DFT results

GGA-PBE run on monoclinic Ca2WN2 (0 1 0) surface [C2/m, no. 12], 10.3 Å film finished: WF = 3.1 eV
GGA-PBEsol run on Mn2PdNi, (110) film, about 8 Å thick (on the ordered crystal's own axes), with V for the outermost Mn finished: WF = 4.6 eV
GGA-PBEsol run on MnP-type WP [Pnma], (001) surface, 12.5 Å film finished: WF = 4.9 eV
GGA-PBEsol run on tetragonal GeO2 (0 0 1) surface [I41/amd, no. 141], 9.1 Å film finished: WF = 6.7 eV [experiment: GeO2 (rutile, P42/mnm): work function = 5.5 eV]
r²SCAN run on tetragonal RhPb2 (1 0 1) surface [I4/mcm, no. 140], 6.7 Å film finished: WF = 4.0 eV
GGA-PBE run on trigonal TiWC (11-20) surface [P3m1, no. 156], 6.0 Å film finished: WF = 3.7 eV
GGA-PBEsol run on WC-type VC (11-20) surface, 7.0 Å film finished: WF = 3.8 eV [experiment: VC (Fm-3m): work function = 3.85 eV (298 K)]
GGA-PBEsol run on FeNiB2 [Amm2], (010) surface, 5.7 Å film finished: WF = 4.8 eV
r²SCAN run on fcc Ag (0 0 1) surface, 4.1 Å film finished: WF = 4.4 eV [experiment: work function = 4.64 eV (fcc, single crystal, (001) face)]
r²SCAN run on HfWO4 [Cmmm], (010) surface, 7.0 Å film finished: WF = 3.5 eV
GGA-PBE run on monoclinic CoNiGeSi (1 0 0) surface [P21, no. 4], 9.1 Å film finished: WF = 4.5 eV
GGA-PBEsol run on monoclinic FeTi2S2Se2 (0 0 1) surface [C2/m, no. 12], 10.5 Å film (remark: doubtful) finished: WF = 4.8 eV